According to CCSD(T)//ωB97X-D3(BJ), the gas-phase ion-pair formation e⁻ + [CuH]2 → CuH⁺ + CuH⁻ + e⁻ (remark: not checked against measurements) has a thermochemical onset at 0 K of 10.46 eV.

According to r²SCAN with HSE06 band edges, the point defect Sc_Mg in orthorhombic MgZnO2 (space group Pmc21) (an ordered alloy) (remark: a further charge may be stable; this method missed its lab check) has a maximum stable charge state of 1 e and a lowest stable charge state q of 0.00 e.

According to PBEsol on r²SCAN+rVV10 geometries, a freestanding ZrO2 membrane with (111) faces and 2 cation layers, derived from the polar oIII polymorph (Pca2_1) (polar axis c, with 1 × (OH⁻ added on the positive face and H⁺ added on the negative face) per 46 Å² cell) (remark: not checked against measurements; sensitive to the arrangement of H) has an electron potential energy in vacuum outside the positive polar surface minus that outside the negative one of 0.31 eV.

At the transition-state theory on optB88-vdW//r²SCAN+rVV10 level, the reaction [C5H7O2]* + Mo(PhEt)2 → [C5H7O2]Mo(PhEt)* + PhEt (Mo(PhEt)2 = bis(ethylbenzene)molybdenum) at a full inhibitor layer of acetylacetone (enol) (bound by Hacac + OH* → C5H7O2* + H2O; 3.6 per nm²), less one molecule per cell, on amorphous Al2O3 with 7.2 OH per nm² (1.11 nm² cell, gas at 10 Pa) (remark: not checked against measurements; a lower path may exist; crowded by its periodic images; from a constrained structure, not a true saddle; one patch of a glass that a learned potential made; the slab has a lower form; with estimated vibrations) shows a log10 of the net turnover frequency in s⁻¹ at 150 °C, neglecting competing reactions of -24.9, a log10 of the net turnover frequency in s⁻¹ at 250 °C, neglecting competing reactions of -20.6 and a log10 of the net turnover frequency in s⁻¹ at 350 °C, neglecting competing reactions of -17.6.